[PBE] Si3P4 in P6_3/m, hexagonal: volume = 21.8 Å³/atom